Simulation summary

* In₂Bi₂S₂SeTe₃ (Imm2, orthorhombic): HSE06 computed band gap 0.00 eV
* Heusler TiPd₂In: optB88-vdW computed band gap 0.00 eV
* V₂Au₃ (110) (P4/nmm, tetragonal), slab thickness = 7.0 Å: PBEsol (remark: not the ground state; doubtful) computed band gap 0.00 eV
* Cu₄Zn₂SnPbS₈ (Pm, monoclinic): r²SCAN computed band gap 0.00 eV
* Ag₈Ge, slab cut parallel to the (100) plane, thickness of about 9 Å, with substitution of the outermost Ag by Au: HSE06 computed band gap 0.00 eV
* BaAgSn (P4/nmm), (100) surface, 7.3 Å film: HSE06 computed band gap 0.00 eV
* Cr₈N (100) (P4₂/mnm, tetragonal), slab thickness = 8.2 Å: HSE12 computed band gap 0.00 eV
* Au2InSn (R3m): HISS computed band gap 0.00 eV
* AgCdAlTe₃ (Cm, monoclinic): HISS+SOC computed band gap 1.49 eV
* Sc₂Te₃ (P2₁/m, monoclinic): HSE12s computed band gap 0.99 eV
* Co₂CuSn₄ (R3̄m, rhombohedral): HSE06 computed band gap 0.00 eV
* WMoGe₂ (112̄0) (P6̄m2, hexagonal), slab thickness = 11.1 Å: LDA computed band gap 0.00 eV
* Y₄AgAl₃, slab cut parallel to the (110) plane, ≈10-Å-thick layer: HSE06 computed band gap 0.00 eV
* Sr₂Cu (010) (C2/m, monoclinic), slab thickness = 4.3 Å: HSE06 computed band gap 0.00 eV
* NiCu₂Sn₄ (010) (C2/m, monoclinic), slab thickness = 4.1 Å: HSE06 computed band gap 0.00 eV
* MgCuAs (P3m1), (11-20) surface, 4.1 Å film: AM05 computed band gap 0.73 eV